Calculations on a neutral Al-on-Co antisite (site 4 of 4) in TiNbCo8Al2 [P3m1] (36-atom cell) with BEEF-vdW yield a DOS within ~0.4 eV of E$_{F}$ of 1.200 states/eV per atom, a spin polarisation near the Fermi level of -28.97 %, a total spin magnetic moment of the cell of 19.47 μ_B and a maximum local spin moment of 1.316 μ_B.
With HSE, we obtain for Nb6PtGe [Pm-3] a DOS within ~0.4 eV of E$_{F}$ of 1.046 states/eV per atom.